Calculated properties

Compound  Case  Theory  Spin magnetic moment within the atom-centered spheres of the AlF at 155.97 fs into the trajectory [Bohr magnetons]  Spin magnetic moment within the atom-centered spheres of the AlF at 208.27 fs into the trajectory [Bohr magnetons]
F/Al(111) at a coverage of 3.6 atoms/nm²  recoil ejection of AlF from the surface, AlF kicked as a unit along the outward surface normal, shared ligands included, bound by 8 Al-Al and 1 F-Al bonds, Al 3.72 Å below the topmost atom, 0.83 nm² supercell, T = 0 K, one 4.942 eV recoil trajectory  r2SCAN molecular dynamics  0.00  0.00